Co2Ag2Sn3 (space group Amm2) | DFT-r2SCAN (remark: doubtful: it includes the strain energy of another functional's geometry) | formation energy: 0.35 eV/atom
orthorhombic Zr2S2TeSe (space group #26) | SCAN+rVV10 (remark: doubtful: it includes the strain energy of another functional's geometry) | formation energy: -1.53 eV/atom